Relaxed structures from a DFT study of Ni on Al's site at the threading screw (c-type) dislocation in AlN (P63mc)

They can include metastable forms and reference structures, such as a clean host or a free molecule. Learned potentials proposed many of the starting structures, and made any amorphous part.

The defect in the dipole's cell (Al335N336Ni, net moment 1 μB), relaxed in r2SCAN:
672
Lattice="17.0646 -18.8737 2.4891 20.2065 18.8737 -2.4891 0 0 9.9566" pbc="T T T"
N 26.644 11.674 -1.412
N 17.367 11.69 -1.339
N 15.822 14.363 -1.337
N 20.455 11.696 -1.208
N 23.553 11.689 -1.234
N 18.902 14.412 -1.107
Al 14.231 9.898 -1.033
N 22.005 14.402 -1.05
Al 26.672 9.87 -0.867
Al 15.802 7.229 -0.83
Al 17.348 9.897 -0.774
Al 15.787 12.57 -0.845
N 20.45 17.109 -0.797
Al 18.9 7.196 -0.65
Al 25.121 7.177 -0.741
Al 20.452 9.89 -0.656
Al 23.563 9.882 -0.688
Al 25.119 12.573 -0.672
Al 17.349 4.507 -0.559
Al 22.01 7.187 -0.62
Al 18.895 12.591 -0.63
Al 22.007 12.583 -0.575
Al 20.456 4.497 -0.467
Al 23.576 4.485 -0.516
Al 17.329 15.281 -0.527
Al 20.45 15.278 -0.393
Al 18.906 1.809 -0.234
Al 22.02 1.803 -0.224
N 34.389 1.821 -0.233
N 4.915 4.511 -0.109
Al 1.804 0.885 0.092
Al 4.899 0.884 0.091
Al 35.966 0.883 0.144
N 31.215 1.833 0.105
N 7.981 4.621 0.093
Al 14.12 -0.924 0.199
Al 26.621 -0.935 0.241
Al 7.941 0.93 0.249
N 9.335 2.079 0.171
N 32.821 4.499 0.232
Al 32.808 0.939 0.305
N 9.599 7.217 0.395
Al 15.769 -3.582 0.493
Al 25.083 -3.59 0.512
Al 6.456 3.6 0.479
N 11.157 9.907 0.533
N 11.067 -4.507 0.604
N 11.16 4.512 0.583
N 29.786 -4.516 0.653
Al 29.687 -1.259 0.66
Al 11.065 1.501 0.67
N 29.717 4.485 0.722
Al 12.667 -3.532 0.825
Al 7.981 6.357 0.802
N 12.71 7.214 0.753
Al 26.618 -6.313 0.873
Al 28.122 -3.698 0.906
Al 9.45 3.777 0.878
N 28.189 7.18 0.893
N 14.259 9.91 0.869
N 31.431 -1.894 0.974
N 12.873 1.966 1.036
Al 31.318 3.512 0.956
N 26.635 9.87 1.033
N 7.979 -4.492 1.06
N 26.621 4.481 1.139
N 14.282 4.56 1.093
N 15.817 7.218 1.072
N 17.361 9.908 1.127
N 15.808 12.612 1.055
Al 11.132 -6.292 1.184
N 9.562 -1.741 1.226
Al 11.119 6.312 1.16
N 25.086 7.181 1.157
N 20.452 9.896 1.245
N 23.544 9.891 1.213
N 25.093 12.591 1.23
Al 9.573 -9.002 1.329
Al 29.74 -6.29 1.258
N 4.902 -4.48 1.349
N 28.173 1.748 1.265
N 17.347 4.477 1.341
Al 29.78 6.269 1.303
N 18.902 7.187 1.251
N 21.996 7.182 1.282
Al 12.673 9.008 1.308
N 18.907 12.61 1.27
N 22 12.601 1.325
N 20.444 4.474 1.435
N 23.544 4.471 1.386
N 17.36 15.315 1.37
Al 9.566 -3.623 1.515
Al 31.302 -3.606 1.546
N 6.43 -1.777 1.53
Al 28.223 8.971 1.477
Al 14.223 11.701 1.458
N 20.455 15.305 1.506
Al 8.017 -6.308 1.557
N 34.389 -1.741 1.618
N 15.771 1.751 1.577
N 25.077 1.768 1.585
Al 28.204 3.608 1.595
Al 12.705 3.687 1.554
Al 14.236 6.351 1.569
Al 15.786 9.014 1.614
N 3.351 -1.771 1.67
N 18.882 1.769 1.668
N 21.989 1.769 1.678
Al 26.663 6.289 1.651
Al 25.106 8.976 1.724
Al 26.654 11.645 1.671
Al 17.338 11.696 1.74
Al 15.775 14.389 1.723
Al 17.334 6.301 1.809
Al 18.892 8.993 1.796
Al 22.001 8.987 1.835
Al 23.555 11.679 1.844
Al 6.469 -3.613 1.919
Al 15.773 3.61 1.911
Al 20.445 6.294 1.912
Al 23.555 6.289 1.864
Al 20.446 11.687 1.868
N 17.303 -0.93 1.989
N 20.426 -0.924 1.977
N 23.53 -0.93 2.007
N 1.799 0.926 1.993
N 4.902 0.931 1.997
N 35.951 0.935 2.04
Al 25.11 3.604 1.97
Al 18.889 14.384 1.971
Al 22.003 14.377 2.027
Al 3.358 -3.602 2.076
N 14.096 -0.976 2.118
N 26.587 -0.953 2.116
N 7.947 0.942 2.114
Al 18.885 3.602 2.073
Al 21.997 3.599 2.09
Al 7.882 -0.886 2.225
Al 32.768 -0.926 2.22
Al 10.67 -0.716 2.204
Al 29.362 0.813 2.224
Al 14.138 0.948 2.184
N 32.767 0.981 2.215
N 18.868 -14.375 2.336
N 18.871 -3.612 2.257
N 21.987 -3.612 2.27
Al 4.894 -0.911 2.337
Al 17.318 0.911 2.333
Al 26.566 0.892 2.259
Al 20.451 17.071 2.277
N 15.745 -14.373 2.438
N 20.429 -6.294 2.435
N 15.752 -3.62 2.389
N 25.098 -3.62 2.414
Al 1.799 -0.909 2.377
N 29.554 -0.909 2.413
Al 35.952 -0.906 2.37
Al 20.433 0.91 2.365
Al 23.534 0.91 2.355
N 10.974 1.001 2.431
N 6.474 3.625 2.385
N 17.313 -11.689 2.52
N 20.426 -11.677 2.485
N 18.872 -8.99 2.52
N 21.981 -8.974 2.549
N 17.316 -6.302 2.492
N 23.546 -6.298 2.528
N 23.524 -11.639 2.601
N 15.762 -9.007 2.637
N 14.193 -11.686 2.704
N 25.103 -8.982 2.726
N 14.207 -6.343 2.694
N 12.637 -3.684 2.731
Al 15.742 -1.769 2.727
Al 18.87 -1.781 2.661
Al 21.977 -1.781 2.674
Al 3.354 1.783 2.677
N 9.555 3.702 2.738
N 8.027 6.334 2.702
N 26.655 -6.305 2.773
N 28.19 -3.644 2.779
Al 25.061 -1.784 2.775
Al 6.435 1.788 2.774
Al 34.395 1.769 2.804
Al 17.318 -15.294 2.883
Al 20.422 -15.293 2.857
N 12.64 -8.999 2.895
Al 20.429 -4.477 2.908
N 31.29 3.655 2.863
Al 18.876 -12.596 3.036
N 11.075 -11.688 3.015
Al 17.327 -4.481 2.965
Al 23.531 -4.48 2.991
Al 28.133 -1.794 3.038
Al 9.493 1.856 3.043
Al 4.909 4.489 2.967
Al 14.212 -15.291 3.061
Al 15.772 -12.598 3.145
Al 21.972 -12.582 3.078
Al 17.332 -9.9 3.148
Al 20.427 -9.885 3.106
Al 18.881 -7.184 3.07
Al 21.977 -7.173 3.093
N 11.084 -6.308 3.085
N 11.16 6.287 3.062
Al 23.518 -9.861 3.217
N 9.534 -8.998 3.228
Al 15.789 -7.21 3.196
N 29.781 -6.258 3.157
Al 14.242 -4.542 3.177
Al 7.978 4.53 3.223
N 29.736 6.287 3.202
N 12.71 8.985 3.208
Al 14.227 -9.9 3.333
Al 25.077 -7.183 3.266
Al 26.616 -4.497 3.255
Al 12.726 -1.961 3.316
Al 32.889 4.517 3.29
Al 12.667 -12.599 3.398
N 9.425 -3.728 3.385
N 28.192 8.979 3.378
N 14.264 11.688 3.356
Al 26.636 -9.865 3.465
Al 12.679 -7.209 3.483
N 7.958 -6.335 3.458
N 31.335 -3.493 3.473
Al 31.363 1.933 3.457
N 12.673 3.531 3.453
N 28.08 3.696 3.478
N 14.251 6.281 3.464
Al 9.567 7.203 3.465
N 15.807 8.987 3.512
Al 11.122 -9.906 3.635
Al 28.189 -7.169 3.57
N 26.613 6.316 3.554
N 25.082 8.987 3.625
Al 11.124 9.901 3.612
N 17.362 11.691 3.638
N 26.636 11.664 3.572
N 15.823 14.389 3.618
Al 11.101 -4.519 3.67
Al 29.723 -4.459 3.718
Al 11.076 4.505 3.681
N 17.348 6.275 3.709
N 18.903 8.982 3.696
N 21.996 8.984 3.737
N 23.548 11.695 3.745
Al 9.567 -7.216 3.844
N 6.43 -3.579 3.829
N 10.964 -1.373 3.8
N 15.788 3.567 3.803
Al 29.75 4.495 3.782
N 20.444 6.276 3.812
N 23.535 6.276 3.767
Al 12.664 7.201 3.842
N 20.454 11.695 3.77
N 29.624 1.351 3.867
N 25.073 3.577 3.878
Al 14.225 9.897 3.947
N 18.907 14.406 3.873
N 22.009 14.405 3.929
N 3.342 -3.574 3.976
N 18.888 3.575 3.971
N 21.985 3.573 3.99
Al 28.22 7.19 3.966
N 7.905 -0.868 4.072
N 32.86 -0.844 4.142
N 14.13 0.869 4.099
N 26.581 0.883 4.134
Al 14.201 4.495 4.146
Al 15.777 7.2 4.148
Al 26.664 9.868 4.116
Al 15.786 12.583 4.125
Al 7.968 -4.599 4.176
Al 9.288 -2.057 4.206
N 4.883 -0.877 4.237
N 17.312 0.878 4.227
Al 26.622 4.57 4.249
Al 25.096 7.207 4.242
Al 17.338 9.892 4.203
N 20.467 17.11 4.179
N 1.799 -0.877 4.276
N 35.972 -0.868 4.264
N 20.431 0.881 4.265
N 23.527 0.878 4.255
Al 12.468 1.772 4.258
Al 28.008 2.034 4.336
Al 18.886 7.193 4.326
Al 20.446 9.89 4.322
Al 23.554 9.892 4.292
Al 18.894 12.587 4.35
Al 25.118 12.578 4.307
Al 4.902 -4.506 4.427
Al 31.349 -1.828 4.396
Al 17.316 4.498 4.416
Al 21.996 7.193 4.36
Al 22.005 12.586 4.404
Al 20.436 4.498 4.511
Al 23.543 4.501 4.465
Al 17.342 15.28 4.451
N 15.808 -1.825 4.622
N 18.895 -1.81 4.561
N 22.006 -1.808 4.575
N 3.381 1.812 4.577
Al 15.712 1.806 4.597
Al 20.456 15.279 4.584
Al 6.433 -1.81 4.667
N 25.133 -1.805 4.677
Al 34.399 -1.799 4.656
N 6.518 1.812 4.676
Al 18.867 1.809 4.737
Al 25.076 1.815 4.694
N 34.445 1.832 4.7
N 17.313 -15.26 4.783
N 20.428 -15.26 4.758
N 20.444 -4.496 4.81
Al 3.349 -1.808 4.754
Al 21.984 1.808 4.759
N 18.878 -12.577 4.937
N 17.333 -4.509 4.865
N 23.567 -4.495 4.893
N 28.241 -1.855 4.932
N 9.697 1.862 4.901
N 4.939 4.503 4.87
N 14.194 -15.256 4.956
N 15.761 -12.578 5.045
N 21.989 -12.566 4.98
N 17.329 -9.898 5.048
N 20.438 -9.88 5.008
N 18.885 -7.194 4.97
N 21.998 -7.182 4.994
N 23.547 -9.867 5.117
N 15.788 -7.233 5.096
N 14.267 -4.619 5.074
N 12.915 -2.077 5.149
Al 17.35 -0.882 5.061
Al 20.445 -0.882 5.055
Al 23.553 -0.879 5.09
Al 1.822 0.886 5.071
Al 4.936 0.882 5.08
Al 35.999 0.887 5.113
N 8.058 4.522 5.114
Al 17.313 -17.091 5.185
N 14.208 -9.889 5.234
N 25.114 -7.191 5.165
N 26.681 -4.511 5.151
Al 14.308 -0.928 5.225
Al 26.679 -0.862 5.191
Al 8.129 0.925 5.179
N 32.872 4.56 5.19
N 12.648 -12.558 5.293
Al 18.89 -3.578 5.336
Al 21.994 -3.576 5.348
Al 32.97 0.926 5.327
N 31.49 1.964 5.311
Al 18.874 -14.394 5.414
N 26.67 -9.878 5.364
N 12.649 -7.213 5.386
N 9.612 7.205 5.364
Al 15.77 -14.397 5.515
N 11.091 -9.899 5.536
N 28.233 -7.188 5.469
Al 20.436 -6.275 5.514
Al 15.793 -3.598 5.455
Al 25.099 -3.571 5.5
Al 6.48 3.584 5.473
N 11.158 9.899 5.511
Al 17.331 -11.699 5.598
Al 20.427 -11.685 5.563
Al 18.883 -8.986 5.597
Al 21.979 -8.971 5.63
Al 17.34 -6.289 5.566
Al 23.539 -6.272 5.608
N 11.089 -4.508 5.569
N 29.809 -4.489 5.614
Al 11.186 -1.499 5.65
N 11.18 4.509 5.575
Al 23.516 -11.663 5.688
Al 15.793 -9.01 5.717
N 9.538 -7.208 5.745
N 29.734 4.502 5.677
N 12.707 7.202 5.739
Al 14.231 -11.687 5.779
Al 25.084 -8.976 5.805
Al 14.268 -6.353 5.787
Al 29.849 1.09 5.786
Al 9.582 3.534 5.8
Al 8.021 6.302 5.773
N 14.259 9.901 5.846
Al 26.638 -6.282 5.851
Al 12.8 -3.775 5.86
Al 28.183 -3.572 5.854
N 28.191 7.193 5.868
Al 12.677 -9.004 5.973
N 9.377 -1.963 6.019
Ni 29.619 -1.263 6.034
Al 31.392 3.677 5.977
N 14.27 4.493 6.029
N 15.811 7.199 6.044
N 26.646 9.891 6.016
N 15.821 12.596 6.026
Al 11.122 -11.692 6.099
N 7.967 -4.556 6.08
N 25.091 7.19 6.143
N 17.362 9.897 6.103
Al 11.13 -6.309 6.15
Al 29.738 -6.271 6.231
N 12.687 1.743 6.196
N 28.162 1.86 6.176
N 26.645 4.501 6.155
Al 11.116 6.293 6.151
N 18.903 7.185 6.228
N 20.454 9.895 6.224
N 23.549 9.896 6.192
N 25.105 12.602 6.206
Al 9.574 -9.002 6.305
N 4.901 -4.473 6.328
N 31.417 -1.777 6.283
N 17.348 4.481 6.319
Al 29.781 6.285 6.271
N 22 7.182 6.261
Al 12.675 9 6.286
N 18.911 12.605 6.25
N 22.007 12.602 6.304
N 20.451 4.474 6.413
N 23.555 4.467 6.366
Al 14.229 11.692 6.43
N 17.367 15.313 6.355
Al 9.545 -3.683 6.54
N 15.821 1.779 6.501
Al 12.683 3.625 6.485
Al 14.231 6.308 6.523
Al 28.228 8.983 6.456
N 20.465 15.303 6.483
Al 8.011 -6.346 6.559
Al 31.301 -3.622 6.57
N 34.448 -1.757 6.554
N 6.48 -1.748 6.563
N 25.139 1.746 6.592
N 18.902 1.772 6.639
Al 28.243 3.631 6.628
Al 26.671 6.306 6.646
Al 15.785 9.001 6.587
Al 26.677 11.678 6.649
N 3.368 -1.766 6.656
N 22.013 1.766 6.661
Al 25.114 8.989 6.705
Al 17.343 11.685 6.717
Al 15.795 14.359 6.721
Al 17.336 6.301 6.787
Al 23.561 6.288 6.845
Al 18.895 8.991 6.774
Al 22.006 8.988 6.814
Al 20.452 11.687 6.847
Al 23.566 11.686 6.822
Al 6.476 -3.607 6.898
Al 15.78 3.614 6.889
Al 20.449 6.293 6.89
Al 18.898 14.383 6.948
N 17.349 -0.929 6.967
N 20.454 -0.923 6.956
N 23.576 -0.93 6.987
N 1.822 0.927 6.971
N 4.945 0.933 6.975
N 35.983 0.935 7.017
Al 18.892 3.604 7.048
Al 25.127 3.595 6.952
Al 22.015 14.379 7.005
N 17.331 -17.059 7.085
Al 3.363 -3.599 7.059
N 26.748 -0.95 7.095
N 14.305 -0.939 7.089
N 8.153 0.978 7.1
Al 22.007 3.598 7.072
N 18.887 -3.612 7.237
N 22.003 -3.611 7.248
Al 8.113 -0.945 7.169
Al 32.947 -0.879 7.232
Al 11.578 0.722 7.177
Al 14.367 0.888 7.198
Al 26.754 0.934 7.238
N 32.923 0.95 7.186
N 18.881 -14.375 7.315
Al 4.932 -0.908 7.32
Al 17.358 0.913 7.308
Al 20.455 0.911 7.344
Al 23.578 0.909 7.339
Al 20.473 17.069 7.259
N 15.761 -14.369 7.416
N 20.438 -6.296 7.415
N 15.775 -3.622 7.361
N 25.124 -3.608 7.394
N 11.279 -0.994 7.408
Al 1.817 -0.907 7.357
Al 35.984 -0.906 7.355
N 6.495 3.621 7.369
N 17.322 -11.687 7.499
N 20.437 -11.681 7.464
N 18.879 -8.991 7.499
N 21.992 -8.982 7.529
N 17.326 -6.305 7.468
N 23.555 -6.293 7.507
N 23.549 -11.668 7.585
N 15.77 -9.001 7.618
Al 18.899 -1.781 7.644
N 14.209 -11.666 7.681
N 25.11 -8.984 7.703
N 14.223 -6.33 7.688
N 26.669 -6.296 7.745
N 12.695 -3.699 7.72
N 28.252 -3.603 7.746
Al 15.815 -1.786 7.748
Al 22.008 -1.78 7.652
Al 25.138 -1.763 7.737
Al 3.378 1.784 7.651
Al 6.507 1.771 7.709
N 9.611 3.686 7.706
N 8.039 6.343 7.665
Al 20.438 -15.293 7.835
Al 34.444 1.778 7.824
N 31.291 3.591 7.842
Al 17.331 -15.292 7.863
N 12.645 -8.99 7.873
Al 17.341 -4.487 7.941
Al 20.442 -4.478 7.887
Al 4.919 4.482 7.948
Al 14.23 -15.283 8.034
Al 18.884 -12.596 8.015
N 11.088 -11.675 8
Al 18.888 -7.186 8.048
Al 23.549 -4.472 7.969
Al 12.756 -1.852 8.022
N 29.765 0.661 7.961
Al 15.781 -12.592 8.122
Al 21.984 -12.59 8.06
Al 17.337 -9.898 8.128
Al 20.434 -9.887 8.086
Al 21.986 -7.176 8.071
N 11.089 -6.283 8.052
N 29.779 -6.274 8.133
N 11.164 6.308 8.052
Al 23.531 -9.877 8.194
N 9.539 -8.98 8.207
Al 15.799 -7.206 8.184
Al 25.088 -7.18 8.239
Al 14.271 -4.526 8.205
Al 26.65 -4.479 8.213
Al 28.252 -1.777 8.179
Al 31.339 1.737 8.2
Al 8.005 4.543 8.153
N 29.74 6.252 8.174
N 12.713 8.995 8.186
Al 14.234 -9.888 8.315
Al 9.522 1.963 8.293
Al 32.882 4.47 8.295
N 14.267 11.682 8.33
Al 12.692 -12.567 8.384
Al 26.638 -9.877 8.441
N 31.361 -3.611 8.442
N 9.576 -3.526 8.439
N 12.825 3.73 8.355
N 14.291 6.336 8.425
Al 9.568 7.207 8.449
N 28.197 8.965 8.356
Al 12.682 -7.198 8.457
Al 28.189 -7.178 8.549
N 7.998 -6.278 8.455
N 28.221 3.493 8.526
N 26.651 6.254 8.542
N 15.82 9.003 8.488
Al 11.125 -9.893 8.616
N 29.865 -0.745 8.649
Al 11.147 4.519 8.64
N 25.097 8.971 8.604
Al 11.123 9.897 8.589
Al 11.173 -4.501 8.667
Al 29.74 -4.491 8.716
N 17.363 6.283 8.69
N 23.551 6.264 8.743
N 18.91 8.984 8.675
N 22.003 8.98 8.714
Al 9.584 -7.197 8.835
N 6.46 -3.564 8.79
N 11.285 1.378 8.774
N 25.107 3.548 8.844
N 15.821 3.581 8.799
Al 29.806 4.463 8.787
N 20.456 6.275 8.79
Al 12.681 7.215 8.808
N 18.91 3.575 8.948
N 3.359 -3.573 8.957
N 14.345 0.871 9.045
N 22.006 3.57 8.97
Al 28.233 7.171 8.952
Al 8.048 -4.492 9.134
Al 31.491 -1.846 9.091
N 8.12 -0.865 9.084
N 32.993 -0.824 9.091
N 26.731 0.829 9.143
Al 14.282 4.6 9.145
Al 9.779 -1.771 9.246
N 4.938 -0.875 9.213
N 17.37 0.879 9.207
N 20.46 0.88 9.243
N 23.575 0.872 9.234
Al 12.962 2.06 9.179
Al 26.697 4.464 9.21
N 1.821 -0.879 9.255
N 35.999 -0.874 9.254
Al 28.423 1.692 9.276
Al 4.931 -4.495 9.402
N 18.871 -1.808 9.544
Al 6.537 -1.803 9.582
N 15.732 -1.81 9.65
N 21.992 -1.81 9.551
N 25.096 -1.828 9.633
N 3.354 1.813 9.55
N 6.441 1.828 9.605
Al 15.818 1.812 9.637
Al 25.173 1.786 9.638
N 20.439 -15.259 9.735
Al 3.384 -1.806 9.725
Al 34.431 -1.797 9.674
N 17.322 -15.259 9.763
N 17.309 -4.501 9.844
N 20.432 -4.496 9.788
N 14.206 -15.26 9.934
N 18.878 -12.575 9.915
N 18.875 -7.191 9.95
N 23.55 -4.503 9.869
N 12.55 -1.86 9.88
N 15.761 -12.575 10.022
N 21.992 -12.571 9.96
N 17.321 -9.89 10.028
N 20.434 -9.881 9.986
N 21.99 -7.185 9.971
N 28.103 -2.025 10.034
Al 17.315 -0.88 10.05
Al 20.434 -0.884 10.032
N 23.543 -9.871 10.092
N 15.762 -7.206 10.081
N 25.1 -7.207 10.139
N 26.641 -4.568 10.109
N 14.189 -4.521 10.096
Al 23.541 -0.886 10.06
Al 17.332 -17.09 10.166
N 14.201 -9.892 10.215
N 12.646 -12.589 10.284
N 26.668 -9.878 10.343
Al 18.876 -3.578 10.313
Al 21.983 -3.578 10.325
Al 18.881 -14.393 10.392
N 12.635 -7.206 10.355
Al 15.774 -14.393 10.492
Al 20.428 -11.686 10.541
N 11.089 -9.904 10.515
N 28.227 -7.197 10.451
Al 17.328 -6.282 10.549
Al 20.429 -6.275 10.492
Al 17.329 -11.694 10.576
Al 18.879 -8.984 10.576
Al 21.975 -8.973 10.605
Al 23.531 -6.279 10.583
Al 23.52 -11.665 10.657
Al 15.78 -8.996 10.696
N 9.541 -7.204 10.732
Al 14.226 -11.695 10.762
Al 25.077 -8.984 10.781
Al 14.226 -6.301 10.759
Al 12.673 -8.998 10.951
Al 11.121 -11.703 11.074
N 17.307 -17.062 12.067
